DFT results

amorphous InGaZnO4 of low density (4.75 g/cm³), O atom (neighbours Zn at 1.90 Å (which has 4 O), In at 2.08 Å (4 O), In at 2.15 Å (5 O); 3.02 Å from the defect) at an O vacancy (charge +1; the missing O was bonded to 1 In and 2 Zn; nearest metals In at 1.9 Å, Zn at 2.4 Å, Zn at 2.7 Å, Ga at 3.2 Å and Ga at 3.4 Å) | LAK on r2SCAN geometries (remark: not checked against measurements; a learned potential made the glass; this form is never the stable one in HSE06) | contact hyperfine parameter for O-17 -90.0 MHz | principal value of A(¹⁷O) with the smallest magnitude -77.0 MHz | intermediate-magnitude principal component of the oxygen-17 hyperfine interaction -77.0 MHz | principal ¹⁷O hyperfine coupling constant of largest magnitude -115 MHz